Compound & Symmetry & Case & Method & Remark & Result \\
\hline
Ta$_2$VSi$_2$C$_5$ & P3m1, No. 156 & - & PET-MAD-S 1.6 (machine-learned potential) & - & volume 12.0 Å3/atom \\
HgSiF6 & R-3 & on the lattice of HgGeF6 & PET-MAD-S 1.6 (machine-learned potential) & without LO-TO splitting & highest phonon wavenumber at q = 0 (without LO–TO splitting) 674 1/cm \\
SnSi$_3$O$_8$ & Pmmm, No. 47 & cell parameters taken from GeSi$_3$O$_8$ & B3LYP & - & computed bandgap 6.72 eV \\
Mg$_2$NBr & R$\bar{3}$m, No. 166 & - & WC & - & computed smallest valence-to-conduction band gap at the same k-point 2.144 eV \\
cubic perovskite SrFeO$_3$ & - & uniaxially strained by +4.5% along [001], zero transverse strain & GGA-PBEsol & - & lowest optical phonon frequency at Γ (imaginary shown as negative) 135.1 1/cm \\
Ba$_2$AlNbO$_6$ & Fm$\bar{3}$m, No. 225 & cell parameters taken from Ba$_2$AlBiO$_6$ & QSGW & - & computed bandgap 5.57 eV \\
Sr$_2$CuZnO$_4$ & P4/mmm, No. 123 & (001) biaxial strain, ε = -1% & optB88-vdW & - & DOS near E$_F$ (about ±0.2 eV) 0.089 states/eV per atom \\
Ta2TiWC2 & P3m1 & - & MS-B86bl & - & formation energy from the elements -0.51 eV/atom \\